Simulation summary

Ca<sub>4</sub>H<sub>2</sub>F<sub>2</sub>Br<sub>3</sub>Cl [#42] was studied in r2SCAN+D3(BJ), where its average distance between Cl and its 8 nearest neighbours equals 3.015 Å.